Computed values

## CrWNb₂ (P4/mmm)
DFT (r2SCAN) results
interband ε2 (3 eV): 23
interband ε2 (5 eV): 16

## Mg6GaO8 (Fm-3m)
DFT (r2SCAN) results
interband ε2 (0.5 eV): 5.4
interband ε2 (0.75 eV): 3.0
interband ε2 (1 eV): 3.1
interband ε2 (1.25 eV): 1.2
interband ε2 (1.5 eV): 1.3
interband ε2 (2 eV): 0.95

## Au₁₂Mg₃Sc (P4/mmm)
DFT (r2SCAN) results
interband ε2 (0.5 eV): 106
interband ε2 (0.75 eV): 48
interband ε2 (1 eV): 31
interband ε2 (1.25 eV): 19
interband ε2 (1.5 eV): 14
interband ε2 (2 eV): 8.4

## Na₃PTe₄ (I4̄3m)
r2SCAN+rVV10 results
interband ε2 (3 eV): 8.6
interband ε2 (5 eV): 6.4

## TiTaB (Cmcm)
DFT (r2SCAN) results
interband ε2 (3 eV): 16
interband ε2 (5 eV): 11

## InPt₄La₂Si₃ (P4̄m2)
DFT (r2SCAN) results
interband ε2 (0.5 eV): 71
interband ε2 (0.75 eV): 52
interband ε2 (1 eV): 27
interband ε2 (1.25 eV): 18
interband ε2 (1.5 eV): 15
interband ε2 (2 eV): 11

## Ga₂Pt₄Y (P4₂/mnm)
DFT (r2SCAN) results
interband ε2 (0.5 eV): 45
interband ε2 (0.75 eV): 36
interband ε2 (1 eV): 26
interband ε2 (1.25 eV): 24
interband ε2 (1.5 eV): 22
interband ε2 (2 eV): 25

## C15 Ru₂Pu
DFT (r2SCAN) results
interband ε2 (0.5 eV): 93
interband ε2 (0.75 eV): 77
interband ε2 (1 eV): 60
interband ε2 (1.25 eV): 54
interband ε2 (1.5 eV): 52
interband ε2 (2 eV): 34